PET-OMat-S (machine-learned potential) predicts that orthorhombic TiWTa4Al18 (No. 65) has a bulk modulus of 129 GPa.

MACE-MPA-0 (machine-learned potential) gives rhombohedral Au9Cd3Sn2Pb (No. 146) a bulk modulus of 69 GPa.